Crystal, Case, Method, Remark, "Average binding energy per F with μ_F = E(HF, g) − ½ E(H2, g), negative if exothermic [eV]"
atomic F adlayer on the Ni/Si-terminated NiSi(010) surface, "cell axes b < a < c, 10.4 F per square nanometre", r2SCAN+rVV10 on rescaled rev-vdW-DF2 geometries, "the same calculation in rev-vdW-DF2 missed its lab check on pure metals; metastable, as a structure with a displaced host atom lies lower", -1.39
layer of atomic F on the Si-terminated tetragonal MoSi2(112) surface, 9.7 F/nm², r2SCAN+rVV10 on rescaled rev-vdW-DF2 geometries, the same calculation in rev-vdW-DF2 missed its lab check on pure metals, -1.37